Formula & Symmetry & Case & Theory & Result \\
\hline
Pt$_{3}$S$_{2}$Se$_{3}$Te & Cm & uniaxial [010] strain of -3%, laterally clamped & r²SCAN+rVV10 & density of states within about 0.2 eV of the Fermi level 0.082 states/eV per atom; energy relative to the unstrained cell 11.08 meV/atom; uniaxial stress, positive in tension -5.639 GPa \\
In$_{2}$Pd$_{3}$Sc$_{2}$ & R-3m & - & MACE-MPA-0 (machine-learned potential) & shear modulus (Hill average) 30.20 GPa; Young's modulus (Hill average) 81.08 GPa; elastic constant C11 137.3 GPa; elastic constant C12 69.79 GPa; elastic constant C13 55.87 GPa; elastic constant C33 136.2 GPa \\
BeP$_{4}$Si$_{2}$Zn & I-4 & - & DFT (PBEsol) & lowest optical phonon at the zone centre (negative if imaginary) 130.5 cm⁻¹ \\
ordered SnS$_{0.2}$Se$_{0.4}$Te$_{0.4}$ & R3m & keeping the Pb$_{5}$SSe$_{2}$Te$_{2}$ lattice & DFT (PBEsol) & mean distance to the nearest neighbour 2.978 Å; mean distance from the Sn site to its 6 nearest neighbours 3.105 Å \\
BiIn$_{4}$P$_{3}$ & P-43m & - & DFT-LDA & calculated band gap 0.0 eV \\
BeCd$_{2}$HgS$_{4}$ & Pmm2 & - & HSE06 hybrid DFT & calculated band gap 1.9 eV \\
ordered Mg$_{0.5}$Cd$_{0.25}$Zn$_{0.25}$Te & P-4m2 & - & HSE06 hybrid DFT & calculated smallest direct gap 2.390 eV \\
lithium aluminum chloride (LiAlCl$_{4}$) & I-4 & - & PBE0 & calculated band gap 7.9 eV \\
AuCa$_{2}$Pd & Fm-3m & (110)-plane biaxial strain: -1% & SOGGA & lowest optical phonon at the zone centre (negative if imaginary) 56.76 cm⁻¹ \\
ordered Ge$_{1.5}$Si$_{1.5}$C & Pmm2 & at a pressure of 4.5 GPa & GFN1-xTB (tight binding) & lowest optical phonon at the zone centre (negative if imaginary) 69.69 cm⁻¹ \\
Al$_{3}$Sc$_{2}$ & P4/m & - & rSCAN & formation energy -0.5 eV per atom \\
NOSb & Cc & (001)-plane biaxial strain: -0.5% & r2SCAN meta-GGA & longest distance from Sb to its first shell of neighbours 1.942 Å; strain normal to the (001) plane 0.499 % \\
LaNi2B2C & I4/mmm & on the lattice of LaIr2B2C & DFT (PBEsol) & calculated band gap 0.0 eV \\
Bi$_{2}$Na$_{2}$O$_{2}$SSe & P4mm & +1.5% strain applied along the [001] axis & HSE06 hybrid DFT & calculated band gap 1.6 eV \\
CdSn2O2Br2 & C2/m & - & r²SCAN+rVV10 & hole mass (harmonic mean over directions) 1.051 m_e \\
Cs2NaAsF6 & Fm-3m & - & r2SCAN meta-GGA & calculated band gap 5.1 eV \\